r2SCAN gives Ni2Bi3 (space group R-3c, #167) a net magnetic moment μ of 0.00 μ_B/atom.

HSE06 gives ZnAlSbSe (space group Pca2_1, #29) a computed band gap E_g of 2.22 eV.

r2SCAN predicts that In3O5 (space group P1) has a net magnetic moment μ of 0.00 μ_B/atom.

r2SCAN gives SrCu2F6 (space group Pmn21) a net magnetic moment μ of 0.00 μ_B/atom.

r2SCAN+U+rVV10 predicts that Co2Sb2O5 (space group P2_1/c, #14) has a volumetric mass density of 5.46 g/cc and an energy relative to competing phases of 132 meV atom⁻¹.

r2SCAN+U gives Mg10Mn2V3O15 (space group Cm, #8) a bulk modulus of 168 GPa.

PBEsol predicts that CrRu (space group Pmma, #51) has a formation enthalpy of 0.11 eV atom⁻¹.

r2SCAN+rVV10 gives AgInSn2As4 (space group I-4) a V/N of 27.5 Å³ per atom.

r2SCAN+rVV10 gives GeIr2O7 (space group P42/mnm) (remark: the magnetic order is undecided) a net magnetic moment μ of 0.02 μ_B/atom.

r2SCAN+U gives Cu3WO6 (space group Pa-3, #205) a shear modulus μ of 60 GPa and an E of 157 GPa.

r2SCAN+rVV10 gives Fe4S3 (space group P-1, #2) a formation enthalpy of -0.35 eV atom⁻¹.

r2SCAN gives Lu2ZnO4 (space group Pmn2_1, #31) a net magnetic moment μ of 0.00 μ_B/atom.

r2SCAN predicts that Cs3Au3Bi2 (space group P21/m) has a formation enthalpy of -0.48 eV atom⁻¹.

r2SCAN+U predicts that CoMnO2(BO3) (space group C2) has a V/N of 8.4 Å³ per atom.

r2SCAN predicts that Fe2ZnGa3Ge2 (space group P21/c) has a bulk modulus of 117 GPa.

r2SCAN+U gives Ag2Fe2ZrO5 (space group P-1) a V/N of 12.2 Å³ per atom.

r2SCAN predicts that Ti6Al2N (space group I4/mmm, #139) has a V/N of 15.1 Å³ per atom.

r2SCAN predicts that ZnGa2S4 (space group P-42m, #111) has a low-frequency dielectric constant of 8.9.

r2SCAN+rVV10 gives ZrSnN2 (space group R3m, #160) a shear modulus μ of 35 GPa and an E of 88 GPa.

r2SCAN+rVV10 predicts that MgAl2Se4 (space group I-42m) has a V/N of 24.9 Å³ per atom.

a fit to the RPA's screening (on r2SCAN's bands) gives low-cristobalite AlPO4 (space group C2221) a screening parameter μ of 1.34 Å⁻¹.

r2SCAN predicts that W4Ge3 (space group C2/m, #12) has a V/N of 15.3 Å³ per atom.

r2SCAN+U predicts that MgGe2VO6 (space group R-3, #148) has a formation enthalpy of -2.24 eV atom⁻¹.

r2SCAN predicts that Ti7MnAl24 (space group P4mm, #99) has a V/N of 15.5 Å³ per atom.